1. N absorbed interstitially just under the (100) surface of Mo, N: 1.3 at./nm², strongest-binding site ≤ 2.15 Å deep: r2SCAN+rVV10 on rescaled rev-vdW-DF2 geometries (remark: the same calculation in rev-vdW-DF2 missed its lab check on pure metals; run without spin, though it may be magnetic) absorption energy of N relative to NH<sub>3</sub>(g) − 3/2 H<sub>2</sub>(g) (negative = exothermic) 0.62 eV
2. amorphous In-Ga oxide (In:Ga = 1:1), O atom (bonded to 2 In and 1 Ga; 3.96 Å from the defect) at an O vacancy with one H 3.4 Å away (charge -1; as H on metal; the missing O was bonded to 3 In and 1 Ga; the metals nearest to the vacant site are In at 1.5 Å, In at 2.0 Å, Ga at 2.2 Å, In at 3.3 Å and Ga at 3.6 Å): DFT (r2SCAN) (remark: such values missed their lab check; a learned potential made the glass; metals trap two of the electrons, and in HSE06 such forms are almost never as stable as charge +1) ¹⁷O quadrupole coupling constant (C_Q) 5.12 MHz, quadrupolar asymmetry 0.33
3. hydroxylated In<sub>2</sub>O<sub>3</sub> (bixbyite) (111), 3.4 bridging OH/nm^2, reaction O-SnBr3* + H2O → O-SnBr2(OH)* + HBr (co-reactant's ligand exchange; following O-H* + SnBr4 → O-SnBr3* + HBr; the grafted Sn is bonded to one O and one OH of the surface), 1.78 nm² surface cell: RPBE//r2SCAN+rVV10 (remark: not checked against measurements) ΔE<sub>ads</sub> before reaction (negative if bound) -0.45 eV, net reaction energy including product desorption, from separated reactants to separated products 0.65 eV, energy change from separated reactants to products still adsorbed on the surface 0.74 eV, E<sub>des</sub> (product) -0.09 eV
4. HfZrO4 (Pc), W on Hf's site next to a vacancy of O, polar orthorhombic phase, Hf and Zr in alternate (001) planes, charge -2, on the O site with 2 Zr at 2.04 to 2.16 Å and 1 Hf at 2.13 Å, atom: W with 5 O at 2.04 to 2.36 Å and 1 Zr at 2.70 Å, part of the defect: HSE06 ΔSCF on r2SCAN geometries (remark: such values missed their lab check, which had only other elements) W 4f core-level binding energy shift relative to substitutional W on the Hf site in charge state +2 -6.01 eV
5. NiAl (Pm-3m), adsorbed atomic F on the (110) surface, unreconstructed, with the step along [1-11], on the vicinal (5 4 -1) surface with terraces 10.5 Å wide, one F per 9.9 Å of step, with F in the terrace's middle, bonded to 1 Al of the terrace: DFT-PBEsol z − z(unrelaxed terrace) 2.10 angstrom, nearest F–Al separation 1.69 angstrom
6. a-InGaZnO (In:Ga:Zn = 3:1:1), O atom (bonded to 2 In and 2 Zn at 1.88 to 2.22 Å), pristine, quenched model 7: HSE06 on r2SCAN geometries (remark: such values missed their lab check; a learned potential made the glass; the sign means little, as η is near 1) ¹⁷O quadrupole coupling constant (C_Q) -3.05 MHz
7. reaction Ta((CH3)3CN)(N(CH3)2)3(NH3)* → Ta((CH3)3CN)(HN(CH3)2)(N(CH3)2)2(NH2)* on N-terminated ε-TaN(10-11): optB88-vdW//rev-vdW-DF2 (remark: the same calculation in rev-vdW-DF2 missed its lab check; a pose with a barely broken bond is lower; further bonds break past the saddle) activation energy from the adsorbed reactant 1.03 eV
8. amorphous In-Ga-Zn oxide (In:Ga:Zn = 1:4:1), O atom (bonded to 1 In, 2 Ga and 1 Zn; 3.68 Å from the defect) at an O vacancy (charge +2; the missing O was bonded to 2 Ga and 1 Zn; nearest metals Ga at 2.0 Å, Ga at 2.3 Å, Ga at 2.6 Å, Zn at 2.7 Å and In at 3.4 Å): DFT (r2SCAN) (remark: not checked against measurements; a learned potential made the glass; includes a lasting rearrangement of the glass; without the cell's charged background, about 0.2 eV higher per unit of positive charge; with the core hole its sign may differ) O 1s binding energy shift without final-state effects, relative to the O average in the defect-free film 0.01 eV, initial-state chemical shift of the O 1s XPS binding energy from the same atom's defect-free value 0.05 eV
9. hydroxylated Y<sub>2</sub>O<sub>3</sub> (bixbyite) (111), 3.1 bridging OH/nm^2, reaction O-H* + TiCl4 → O-TiCl3* + HCl (first ligand exchange), 1.94 nm² surface cell: r2SCAN+rVV10 (remark: other bonds change too) zero-point vibrational contribution to the energy of reaction, from isolated reactants to isolated products -0.08 eV
10. 2H-MoS<sub>2</sub> (P63/mmc) doped on the S site to Se/(Se + S) = 6.25% (2.3×10²¹ cm⁻³), layered crystal in bulk form, neutral dopant superlattice, r2SCAN+rVV10 cell parameters of the undoped host, SOC excluded: LAK on r2SCAN+rVV10 geometries (remark: the same calculation in HSE06 missed its lab check) computed change in the gap between the host-like VBM and CBM on doping -0.022 eV
11. low-density a-InGaZnO<sub>4</sub> model with ρ = 5.53 g·cm⁻³, interstitial H (charge 0; as H on metal; nearest metals Zn at 1.8 Å, Zn at 1.8 Å, Zn at 3.4 Å, Zn at 3.4 Å and Ga at 3.5 Å): hybrid DFT (HSE06) (remark: not checked against measurements; a learned potential made the glass) negative-U indicator E(q) − [E(q+1) + E(q−1)]/2, positive if this form is never stable, counting only the hydride at -1 2.04 eV
12. bare Cu(111), Si atom (bonded to O and 3 C) of intact adsorbed SiMe3(OH), coverage 1.14 per nm²: r2SCAN ΔSCF on r2SCAN+rVV10 geometries (remark: not checked against measurements) initial-state part of the Si 2p3/2 shift (relative to Si bonded to O and 3 C in gaseous SiMe3(OH), after adding the adsorbate-free surface's work function) 1.38 eV
13. Ti2CN (I41/amd), O trapped at a vacancy of Ti: RPBE on rescaled r2SCAN geometries (remark: not checked against measurements; the lowest interstitial has a host atom off its site, which may take a high barrier to reach; in the undisturbed crystal it would dissolve less, bind to vacancies much more strongly and perhaps move faster) log10 of the vacancy-to-host-atom ratio at which half of the oxygen is trapped at 100 °C -53.6, log10 of the vacancy-to-host-atom ratio at which half of the oxygen is trapped at 400 °C -29.7, log10 of the vacancy-to-host-atom ratio at which half of the oxygen is trapped at 800 °C -18.6
14. OH-terminated amorphous HfO<sub>2</sub> (6.7 OH nm⁻²), N atom (in C12H29N3Ta; bonded to C and Ta) of the adsorbed product of the step O-H* + Ta(NtBu)(NEt2)3 → O-Ta(NtBu)(NEt2)2* + HNEt2, adsorption density 0.84 nm⁻²: HSE06 ΔSCF on r2SCAN+rVV10 geometries (remark: its lab check passed, but had no case like this; one small patch, and a learned potential made the glass; the product may have lower forms) binding energy E<sub>b</sub> of the nitrogen 1s level with respect to the vacuum level of the surface without adsorbates (calibrated to one measured line) 400.93 eV
15. the gas-phase abstraction Si(CH3)4 + NH2 → Si(CH2)(CH3)3 + NH3: transition-state theory with Eckart tunneling on PW6B95-D3(BJ)//ωB97X-D3(BJ) decadic logarithm of the reaction rate constant in cm³ per molecule per second at 100 °C in the high-pressure limit -15.2, decadic logarithm of the reaction rate constant in cm³ per molecule per second at 200 °C in the high-pressure limit -14.7, decadic logarithm of the reaction rate constant in cm³ per molecule per second at 300 °C in the high-pressure limit -14.3, decadic logarithm of the reaction rate constant in cm³ per molecule per second at 400 °C in the high-pressure limit -14.0
16. interstitial hydrogen near the 4H-SiC(1-100)/SiO<sub>2</sub> interface, depth of 1.8 Å in amorphous SiO<sub>2</sub> from interface 2, 1 O neighbor(s) in charge state +1, 1 C neighbor(s) in charge state -1: HISS (remark: one site in one model; the H stays a proton, with its electrons on the stack's own atoms; the same calculation in HSE06 missed its lab check) +1/0 trap level above the valence band edge of 4H-SiC 1.12 eV